Calculated properties

| crystal | system | method | remark | result |
|---|---|---|---|---|
| Ru(Me-amd)(CO) adsorbed on Ru(10-11) | Me-amd: N,N'-dimethylacetamidinate | RPBE//rev-vdW-DF2 | the same calculation in rev-vdW-DF2 missed its lab check; close to its periodic image, so may depend on the cell's size | formation energy relative to Ru(s), CH4(g), NH3(g), H2O(g) and H2(g) 6.91 eV |
| Mo(321) with adsorbed cyclo-C(CHC)CCCHCHCH | - | rev-vdW-DF2 | this method missed its lab check | ΔEf [CH4(g)/H2(g) reference] 6.14 eV |
| +2 charged peroxide defect (self-trapped holes) in melt-quenched amorphous InGaZnO4 (3 K/ps) | averaged over sites at the valence band maximum, Fermi level at the CBM, relative to the defect-free film | DD-PBE0 | a learned potential made the glass; not checked against measurements, and a related check on crystals missed | defect formation energy, q = +2 4.10 eV |